Simulation summary

S at the asymmetric 52.2° grain boundary (3 4̄ 0)/(2 1̄1 10) (Σ75) in fcc Ir, lowest arrangement found, 3.61 solute atoms per nm²
functional: r²SCAN
remark: not checked against measurements; the solute changed the boundary's structure
segregation energy from its most stable site in bulk Ir, mean per solute atom (negative if bound): -2.98 eV

gas-phase reaction HfCp2Cl2 + SiH3NHSiH3 → Hf(N(SiH3)2)CpCl2 + CpH, second reactant: a molecular model of an imide bridge; surface modeled: silicon nitride
functional: ωB97M-V//ωB97X-D3(BJ)
κ_Eckart (highest TS, 100 °C): 3
κ_Eckart (highest TS, 200 °C): 1.9
κ_Eckart (highest TS, 300 °C): 1.5
κ_Eckart (highest TS, 400 °C): 1.4